formula	space group	case	theory	remark	result
IrSi	Pnma	Sn dissolved, chemical-potential range limited by precipitation of the pure elements or by vacancies forming spontaneously, without other compounds as competing phases	optB86b-vdW on r2SCAN geometries	the same calculation in r2SCAN missed its lab check; this route is in doubt	activation energy for Si-vacancy-mediated diffusion at equilibrium under Ir-rich conditions, referenced to the most stable site 3.22 eV; activation energy for Si-vacancy-mediated diffusion at equilibrium under Si-rich conditions, referenced to the most stable site 5.14 eV
MoSi₂	I4/mmm	Ca dissolved, chemical-potential range limited by precipitation of the pure elements or by vacancies forming spontaneously, without other compounds as competing phases	optB86b-vdW on r2SCAN geometries	the same calculation in r2SCAN missed its lab check; may not be converged with the cell's size; this route is in doubt	activation energy for Si-vacancy-mediated diffusion at equilibrium under Mo-rich conditions, referenced to the most stable site 1.90 eV; activation energy for Si-vacancy-mediated diffusion at equilibrium under Si-rich conditions, referenced to the most stable site 3.07 eV
RhSi	Pnma	Ir dissolved, chemical-potential range limited by precipitation of the pure elements or by vacancies forming spontaneously, without other compounds as competing phases	optB86b-vdW on r2SCAN geometries	the same calculation in r2SCAN missed its lab check; may not be converged with the cell's size; this route is in doubt	activation energy for Si-vacancy-mediated diffusion at equilibrium under Rh-rich conditions, referenced to the most stable site 3.50 eV; activation energy for Si-vacancy-mediated diffusion at equilibrium under Si-rich conditions, referenced to the most stable site 8.20 eV
NiSi	Pnma	dissolved Sb, rich limits set by the pure elements or spontaneous vacancies, ignoring other compounds	r2SCAN	this method missed its lab check; this route is in doubt	activation energy for Si-vacancy-mediated diffusion at equilibrium under Ni-rich conditions, referenced to the most stable site 1.67 eV; activation energy for Si-vacancy-mediated diffusion at equilibrium under Si-rich conditions, referenced to the most stable site 2.62 eV
NbSi₂	P6₂22	Al dissolved, chemical-potential range limited by precipitation of the pure elements or by vacancies forming spontaneously, without other compounds as competing phases	PBEsol on r2SCAN geometries	the same calculation in r2SCAN missed its lab check	activation energy for Si-vacancy-mediated diffusion at equilibrium under Nb-rich conditions, referenced to the most stable site 2.60 eV; activation energy for Si-vacancy-mediated diffusion at equilibrium under Si-rich conditions, referenced to the most stable site 3.59 eV